harmonic transition-state theory on rev-vdW-DF2 run on the reaction Ir(cyclo[CCH2CH2CHCHCH2CH2CH])(EtCp)* → Ir(EtCp)* + cyclo[CCH2CH2CHCHCH2CH2CH]* on Ir(111) (remark: this method missed its lab check on barriers; no saddle was found on the path) finished: log10 of the forward rate constant in s⁻¹ at 200 °C = 0.2, log10 of the forward rate constant in s⁻¹ at 300 °C = 2.8, log10 of the forward rate constant in s⁻¹ at 400 °C = 4.6, log10(k_rev/s⁻¹) at 300 °C, per site at unit coverages = 1.3
ωB97M-V//ωB97X-D3(BJ) run on gas-phase dissociation Hf(CF3)(OMe)3⁻ → Hf(CF3)(OMe)2⁻ + OCH3 (remark: not checked against measurements; the ion is at best metastable; a dipole-bound anion wouldn't show in this basis) finished: dissociation energy at 0 K = 4.64 eV
r²SCAN+rVV10 run on bare Rh(111) slab, O atom (in C4MoO4; bonded to C and Mo) of reacted Mo(CO)6 (split into C4MoO4 (on Rh) and 2 × CO (on Rh)), θ = 1.01 nm⁻² (remark: other products may be lower) finished: O–C bond length = 1.22 Å, O–Mo bond length = 2.30 Å, height along the surface normal, measured from the adsorbate-free slab's topmost heavy atom = 2.6 Å
PBEsol on rescaled r²SCAN geometries run on Pd (space group Fm-3m), N migration by the interstitial mechanism (remark: the same calculation in r2SCAN missed its lab check on diffusivities; run without spin, though r2SCAN would give the crystal moments) finished: migration barrier for 3D diffusion without ZPE correction = 1.09 eV, Em for 3D diffusion (incl. r2SCAN ZPE) = 1.09 eV